[PET-OMat-S (machine-learned potential)] LaSe6Sr2Ta in R-3, No. 148: lowest zone-centre optic mode frequency (negative when imaginary) = 28.94 cm-1